First-principles data

the gas-phase dissociation W(PF3)2 → W(PF3) + PF3 by B2GP-PLYP-D3(BJ)//ωB97X-D3(BJ) (remark: not checked against measurements; a ground state's spin is unsure) -> bond dissociation energy at 0 K 2.04 eV
gas-phase dissociation AlEtCl2 → AlEtCl + Cl by ωB97M-V//ωB97X-D3(BJ) (remark: not checked against measurements) -> bond dissociation energy at 0 K 5.17 eV